Simulation summary

formula & case & functional & remark & result \\
\hline
N_O with added H near the a-Al2O3/a-InGaZnO4 interface & 2.7 Å into the a-Al2O3 from interface 1 & r2SCAN & one site in one model; includes a wider rearrangement of the stack; an unsure charge correction; the passivant doesn't stay bonded at the defect; its depth differs with its charge; not checked against measurements & energy released on binding a free H atom, with the defect in charge state +5 both before and after 3.93 eV; binding energy Eb referenced to an isolated H atom, positive for a bound state, for the Fermi level at the valence band maximum of amorphous InGaZnO4 4.22 eV \\
cleavage of the In–As bond by HF in water for the In(OH)2(H2O)-AsH2 cluster model of InAs & 1 further explicit water, [etchant] = 1 M, path with the metal binding the incoming group first & PBE0-D3(BJ)/SMD//B3LYP-D4 & this method missed its lab check; the metal has fewer neighbors than in many solids, so may react far more easily than its film; the metal may hold too few waters; ωB97M-V's barriers on metals are below measured ones & Gibbs energy of activation at 25 °C taken as the largest increase from the reactants or any preceding minimum 93.0 kJ mol⁻¹; log10 of the pseudo-first-order Eyring rate constant per bond in s⁻¹ at 25 °C and 1 mol/L etchant -3.5 \\
N substituting for O at the (110) twin boundary in monoclinic HfO2 & substituting for O 0.3 Å from the boundary plane, charge -1, one solute atom per 1.15 nm² & r2SCAN & not checked against measurements; no finite-size charge correction & segregation energy from substitutional solution in the HfO2 bulk (negative when the solute is bound) 0.09 eV \\
surface reaction Al(CH3)2Cl(ads) → Al(CH3)2(ads) + Cl(ads) on Al/Co-terminated CoAl(110) initially covered with CO at 6.6 per nm² & surface cell area 0.91 nm² & harmonic transition-state theory on r2SCAN+rVV10//rev-vdW-DF2 & the same calculation in rev-vdW-DF2 missed its lab check on clean surfaces' barriers; the slab's lower magnetic state isn't used; may be too fast, as any rise to the separated fragments isn't counted & log10(k1/s⁻¹), forward step, T = 200 °C 7.3; log10(k1/s⁻¹), forward step, T = 300 °C 8.2; log10(k1/s⁻¹), forward step, T = 400 °C 8.9 \\